Task: estimate the LDA result for orthorhombic YScGaN3 (Imm2, no. 44) (in the unit cell of YScInN3).
Answer: wavenumber of the lowest-lying optical phonon at the Brillouin zone centre (negative if imaginary) -187.5 cm^-1, mean clamped-ion dielectric constant 10.34 and mean long-wavelength refractive index 3.216